Computed values

RPBE-D3//r2SCAN+rVV10 run on HCOOH on Si(100)-(2×1) where every dimer carries one OH on one atom and one H on the other, the OH always on the same side of the row, coverage 0.85 per nm², reacted: 1 of its O on 1 Si, its C on 1 Si, inserted into a surface bond, and in the surface 1 Si-Si bond opened (remark: not checked against measurements; other products may be lower) finished: ΔE_ads, reactive, from the gas phase (exothermic < 0) = -0.53 eV
RPBE-D3//r2SCAN+rVV10 run on AlMe3 adsorbed on bare α-MoO3(010), coverage 0.77 per nm², reacted: its Al on 2 O, rearranged, and in the adsorbate 1 Al-C bond opened and 1 C-C bond formed (remark: not checked against measurements; electrons probably enter the slab's conduction band, so it's sensitive to the cell and method; counts from the monomer, though the vapour can be largely dimers; other products may be lower) finished: ΔE_ads, reactive, from the gas phase (exothermic < 0) = -2.77 eV
rev-vdW-DF2//r2SCAN+rVV10 run on B2H6 adsorbed on hydroxylated bixbyite Y2O3(111) with 3.1 × 10¹⁴ bridging OH per cm², coverage 0.52 per nm², reacted: split into BH4 (on Y) and BH2 (on O), 2 B-H bonds opened (remark: not checked against measurements; other products may be lower) finished: ΔE_ads, reactive, from the gas phase (exothermic < 0) = -2.27 eV
ωB97M-V//r2SCAN+rVV10 run on ZnEt2 adsorbed on Ge(100)-(2×1), with one Cl on each dimer atom, coverage 0.78 per nm², reacted: split into ZnC2H5Cl (with Cl from the surface, unbound) and C2H5 (on Ge), 1 Zn-C bond opened (remark: not checked against measurements; other products may be lower) finished: ΔE_ads, reactive, from the gas phase (exothermic < 0) = -1.77 eV